When Sn₄HfS₆Se₄ (P3m1, trigonal) is calculated with rev-vdW-DF2 (remark: doubtful: the gap is so narrow that the bands may be inverted), the CBM effective mass is 0.42 m0.

When Gd4Pd3PtBi4 (P-43m) is calculated with PBEsol, the density of states N(E) averaged over approximately EF ± 0.4 eV is 0.645 states/eV per atom, the spin polarisation in the vicinity of the Fermi level is -87.88 % and the maximum atom-resolved spin moment is 6.981 Bohr magnetons.

When HgBe4Se2Te3 (R3m) is calculated with r²SCAN, the V/N is 22.7 Å³/atom.

When KPS2 (P-3m1) is calculated with LDA, the E_form is -0.58 eV/atom.